Simulation summary

PuScRa2O6 (Fm-3m) by r2SCAN+U -> number of 2p electrons per oxygen atom in filled states 5.0, O 2p-band center vs. VBM (occupied states) -1.97 eV
Ga3Zn5Mg2 (Ibam) by DFT (r2SCAN) -> number of 3d electrons per zinc atom in filled states 10, band center ε_3d − E_F of occupied Zn states -7.71 eV, number of 4s electrons per gallium atom in filled states 1.5, band center ε_4s − E_F of occupied Ga states -6.70 eV, number of 4p electrons per gallium atom in filled states 3.4, band center ε_4p − E_F of occupied Ga states -3.15 eV
IrK4O4 (C2/m) by DFT (r2SCAN) -> number of 3p electrons per potassium atom in filled states 5.9, K 3p-band center vs. VBM (occupied states) -13.82 eV, number of 5d electrons per iridium atom in filled states 6.6, Ir 5d-band center vs. VBM (occupied states) -3.83 eV, number of 2p electrons per oxygen atom in filled states 5.0, O 2p-band center vs. VBM (occupied states) -2.90 eV
aluminum monoselenide (R3m) by r2SCAN+rVV10 -> number of 3p electrons per aluminum atom in filled states 1.8, number of 4p electrons per selenium atom in filled states 4.5, Se 4p-band center vs. VBM (occupied states) -3.28 eV
CaAg(SO4)2 (P-1) by DFT (r2SCAN) -> number of 4d electrons per silver atom in filled states 9.4, Ag 4d-band center vs. VBM (occupied states) -2.72 eV, number of 3p electrons per sulfur atom in filled states 1.2, S 3p-band center vs. VBM (occupied states) -6.52 eV, number of 2p electrons per oxygen atom in filled states 4.9, O 2p-band center vs. VBM (occupied states) -3.33 eV
SnAl4Au3Ca2 (P-4m2) by DFT (r2SCAN) -> number of 5d electrons per gold atom in filled states 9.6, band center ε_5d − E_F of occupied Au states -5.52 eV, number of 3p electrons per aluminum atom in filled states 2.5, band center ε_3p − E_F of occupied Al states -3.21 eV, number of 5s electrons per tin atom in filled states 1.3, band center ε_5s − E_F of occupied Sn states -7.98 eV
Yb4SrSi5O17 (P21/m) by DFT (r2SCAN) -> number of 2p electrons per oxygen atom in filled states 5.1, O 2p-band center vs. VBM (occupied states) -2.75 eV
RaYCuSe3 (Cmcm) by r2SCAN+rVV10 -> number of 4d electrons per yttrium atom in filled states 1.9, number of 3d electrons per copper atom in filled states 9.8, Cu 3d-band center vs. VBM (occupied states) -1.78 eV, number of 4p electrons per selenium atom in filled states 5.0, Se 4p-band center vs. VBM (occupied states) -2.70 eV
U2Mo3Ge4 (P21/c) by DFT (r2SCAN) -> number of 6d electrons per uranium atom in filled states 2.9, band center ε_6d − E_F of occupied U states -3.25 eV, number of 5f electrons per uranium atom in filled states 2.9, band center ε_5f − E_F of occupied U states -0.70 eV, number of 4d electrons per molybdenum atom in filled states 5.3, band center ε_4d − E_F of occupied Mo states -2.33 eV
RhNb (Pmma) by DFT (r2SCAN) -> number of 4d electrons per niobium atom in filled states 4.1, band center ε_4d − E_F of occupied Nb states -2.54 eV, number of 4d electrons per rhodium atom in filled states 8.2, band center ε_4d − E_F of occupied Rh states -3.09 eV
Ta3NbRu (C2/m) by DFT (r2SCAN) -> number of 5d electrons per tantalum atom in filled states 3.9, band center ε_5d − E_F of occupied Ta states -2.26 eV, number of 4d electrons per niobium atom in filled states 4.4, band center ε_4d − E_F of occupied Nb states -1.90 eV, number of 4d electrons per ruthenium atom in filled states 7.2, band center ε_4d − E_F of occupied Ru states -3.11 eV
AgY2O4 (I4/mmm) by DFT (r2SCAN) -> number of 4d electrons per yttrium atom in filled states 1.2, band center ε_4d − E_F of occupied Y states -3.88 eV, number of 4d electrons per silver atom in filled states 9.3, band center ε_4d − E_F of occupied Ag states -4.75 eV, number of 2p electrons per oxygen atom in filled states 5.0, band center ε_2p − E_F of occupied O states -3.46 eV
AgPdCa4 (C2/c) by DFT (r2SCAN) -> number of 4d electrons per palladium atom in filled states 9.7, band center ε_4d − E_F of occupied Pd states -3.06 eV, number of 4d electrons per silver atom in filled states 9.9, band center ε_4d − E_F of occupied Ag states -5.10 eV
Ag2YLa3 (Pmc21) by DFT (r2SCAN) -> number of 5d electrons per lanthanum atom in filled states 2.4, band center ε_5d − E_F of occupied La states -1.22 eV, number of 4f electrons per lanthanum atom in filled states 0.1, band center ε_4f − E_F of occupied La states -1.12 eV, number of 4d electrons per yttrium atom in filled states 1.9, band center ε_4d − E_F of occupied Y states -1.06 eV
GaV5C2 (Immm) by DFT (r2SCAN) -> number of 3d electrons per vanadium atom in filled states 3.9, band center ε_3d − E_F of occupied V states -2.25 eV, number of 4s electrons per gallium atom in filled states 1.2, band center ε_4s − E_F of occupied Ga states -7.38 eV, number of 4p electrons per gallium atom in filled states 2.6, band center ε_4p − E_F of occupied Ga states -3.03 eV
AlNi5Si (P4/mmm) by DFT (r2SCAN) -> number of 3d electrons per nickel atom in filled states 8.9, band center ε_3d − E_F of occupied Ni states -1.82 eV, number of 3p electrons per aluminum atom in filled states 2.5, band center ε_3p − E_F of occupied Al states -3.88 eV, number of 3p electrons per silicon atom in filled states 3.2, band center ε_3p − E_F of occupied Si states -4.12 eV
Au3PtSr4 (Pmm2) by DFT (r2SCAN) -> number of 5d electrons per platinum atom in filled states 9.5, band center ε_5d − E_F of occupied Pt states -2.50 eV, number of 5d electrons per gold atom in filled states 9.9, band center ε_5d − E_F of occupied Au states -4.77 eV
Na3ScB2O6 (P21/c) by DFT (r2SCAN) -> number of 3d electrons per scandium atom in filled states 1.2, Sc 3d-band center vs. VBM (occupied states) -3.49 eV, number of 2p electrons per boron atom in filled states 1.1, B 2p-band center vs. VBM (occupied states) -4.49 eV, number of 2p electrons per oxygen atom in filled states 5.0, O 2p-band center vs. VBM (occupied states) -2.78 eV
Pd21Sr2As6 (Fm-3m) by DFT (r2SCAN) -> number of 4d electrons per palladium atom in filled states 9.3, band center ε_4d − E_F of occupied Pd states -2.87 eV, number of 4s electrons per arsenic atom in filled states 1.5, band center ε_4s − E_F of occupied As states -12.73 eV, number of 4p electrons per arsenic atom in filled states 3.5, band center ε_4p − E_F of occupied As states -5.13 eV
Ag2InF6 (P42/mnm) by DFT (r2SCAN) -> number of 4d electrons per silver atom in filled states 9.6, band center ε_4d − E_F of occupied Ag states -1.83 eV, number of 5s electrons per indium atom in filled states 0.4, band center ε_5s − E_F of occupied In states -6.45 eV, number of 5p electrons per indium atom in filled states 0.5, band center ε_5p − E_F of occupied In states -4.82 eV
IrRhRuNb (Pmmm) by DFT (r2SCAN) -> number of 4d electrons per niobium atom in filled states 4.1, band center ε_4d − E_F of occupied Nb states -3.15 eV, number of 4d electrons per ruthenium atom in filled states 7.2, band center ε_4d − E_F of occupied Ru states -2.62 eV, number of 4d electrons per rhodium atom in filled states 8.2, band center ε_4d − E_F of occupied Rh states -3.06 eV
Ga2Pd3La2 (Cmcm) by DFT (r2SCAN) -> number of 4s electrons per gallium atom in filled states 1.1, band center ε_4s − E_F of occupied Ga states -6.44 eV, number of 4p electrons per gallium atom in filled states 2.0, band center ε_4p − E_F of occupied Ga states -2.72 eV
Al3Ca4Ge (Pmm2) by DFT (r2SCAN) -> number of 3p electrons per aluminum atom in filled states 2.9, band center ε_3p − E_F of occupied Al states -1.62 eV, number of 4s electrons per germanium atom in filled states 1.5, band center ε_4s − E_F of occupied Ge states -8.28 eV, number of 4p electrons per germanium atom in filled states 3.8, band center ε_4p − E_F of occupied Ge states -2.06 eV
tetragonal spinel copper manganite by r2SCAN+U -> number of 3d electrons per copper atom in filled states 9.4, band center ε_3d − E_F of occupied Cu states -1.74 eV, number of 3d electrons per manganese atom in filled states 4.9, band center ε_3d − E_F of occupied Mn states -4.58 eV, number of 2p electrons per oxygen atom in filled states 5.1, band center ε_2p − E_F of occupied O states -4.79 eV
Zn2Ag3Ba2 (Cmcm) by DFT (r2SCAN) -> number of 5p electrons per barium atom in filled states 6.0, band center ε_5p − E_F of occupied Ba states -14.09 eV, number of 4d electrons per silver atom in filled states 9.9, band center ε_4d − E_F of occupied Ag states -5.05 eV, number of 3d electrons per zinc atom in filled states 10, band center ε_3d − E_F of occupied Zn states -7.42 eV
Ni3Fe4P6O24 (P-1) by r2SCAN+U -> number of 2p electrons per oxygen atom in filled states 5.1, O 2p-band center vs. VBM (occupied states) -3.12 eV
AlPdRuSc (Pmmm) by DFT (r2SCAN) -> number of 3p electrons per aluminum atom in filled states 2.2, band center ε_3p − E_F of occupied Al states -3.44 eV
C5H4IN2O2Rh (P21/c) by r2SCAN+rVV10 -> number of 2p electrons per nitrogen atom in filled states 3.3, N 2p-band center vs. VBM (occupied states) -6.77 eV, number of 1s electrons per hydrogen atom in filled states 0.6, H 1s-band center vs. VBM (occupied states) -8.10 eV, number of 5p electrons per iodine atom in filled states 5.4, I 5p-band center vs. VBM (occupied states) -2.02 eV
monoclinic Nb6C5 by DFT (r2SCAN) -> number of 4d electrons per niobium atom in filled states 4.0, number of 2p electrons per carbon atom in filled states 3.2, band center ε_2p − E_F of occupied C states -4.74 eV
HoO2H2Cl (P21/m) by r2SCAN+rVV10 -> number of 3p electrons per chlorine atom in filled states 5.5, Cl 3p-band center vs. VBM (occupied states) -1.47 eV
AlGa6Y2 (P-3m1) by DFT (r2SCAN) -> number of 4d electrons per yttrium atom in filled states 2.2, band center ε_4d − E_F of occupied Y states -2.63 eV, number of 4s electrons per gallium atom in filled states 1.0, band center ε_4s − E_F of occupied Ga states -6.64 eV, number of 4p electrons per gallium atom in filled states 2.1, band center ε_4p − E_F of occupied Ga states -3.73 eV
Sr2Ni2ZrS5 (C2/m) by DFT (r2SCAN) -> number of 3d electrons per nickel atom in filled states 8.7, band center ε_3d − E_F of occupied Ni states -2.02 eV, number of 4d electrons per zirconium atom in filled states 2.9, number of 3p electrons per sulfur atom in filled states 5.0, band center ε_3p − E_F of occupied S states -3.91 eV